r²SCAN predicts that OsPtAl2 (space group P4/mmm) has a heat of formation of -0.85 eV/atom.